PBEsol run on hydroxylated (-111) surface of monoclinic HfO₂ with 2.3 terminal OH/nm² and 2.3 bridging OH/nm², band of the skeletal bend at C bonded to two C and N (mixed with the skeletal bend at CH bonded to two C; skeletal bend at Hf bonded to N and six O; the 3rd highest in wavenumber of 3 such; one mode per cell) at the reacting site after the step OH* + aniline → NHPh* + H2O, supercell cross-section 1.3 nm² (remark: such values missed their lab check in r2SCAN+rVV10; the product may have lower forms) finished: harmonic wavenumber = 475 cm⁻¹
r2SCAN+rVV10 run on low-cristobalite SiO₂(101) (single-silanol coverage: 4.9 nm⁻²), band of the O-H stretch of weakly hydrogen-bonded OH bonded to Si (the higher in wavenumber of 2 such; 2 modes per cell) at the reacting site before the step O-H* + HfCp2Me2 → O-Hf(C5H5)2Me* + CH4, supercell cross-section 1.6 nm² (remark: such values missed their lab check in r2SCAN+rVV10) finished: intensity-weighted average harmonic wavenumber = 3773 cm⁻¹, harmonic freq. (deuterated, H → D) = 2748 cm⁻¹
r2SCAN+rVV10 run on otherwise H-covered Si(110), band of the Si-H stretch of SiH bonded to three Si (one mode per cell) beside the reacting site before the step SiH2Cl2(g) → SiHCl2* + H* (at two bonded surface atoms (bare Ge and bare Ge)), 1.3 nm² cell finished: harmonic wavenumber = 2143 cm⁻¹, band position with Morse anharmonic correction = 2063 cm⁻¹, harmonic freq. (deuterated, H → D) = 1541 cm⁻¹
r2SCAN+rVV10 run on β-Si₃N₄(0001) surface terminated with 6.0 NH₂ and 6.0 NH per nm², band of the symmetric N-H stretch of weakly hydrogen-bonded NH2 bonded to Si (5 modes per cell) at the reacting site before the step Ru(dmbd)(CO)3 → Ru(dmbd)(CO)2* + CO (dmbd = 2,3-dimethylbutadiene), supercell cross-section 1.5 nm² (remark: such values missed their lab check in r2SCAN+rVV10) finished: intensity-weighted average harmonic wavenumber = 3498 cm⁻¹, harmonic freq. (deuterated, H → D) = 2529 cm⁻¹